HF* + O* -> OH* + F* step on the Mo(321) slab by RPBE//rev-vdW-DF2 => ETS − EIS, with the reactants adsorbed separately as the initial state 0.15 eV
reaction Ru(C2H5)Cp(CO)2* + O* → Ru(cyclo[CCHCHCHCH])(C2H5)(CO)2* + OH* on Ru(0001) precovered with 7.5 O per nm², A = 1.59 nm² by rev-vdW-DF2 (remark: this method missed its lab check on clean surfaces' barriers; an adsorbed state may be short-lived; a lower minimum lies just before the saddle) => ETS − EIS, with the reactants adsorbed separately as the initial state 0.45 eV